At the WC level, CeAg3As2 (P-3m1) shows a magnetic moment of 0.2 μB per atom.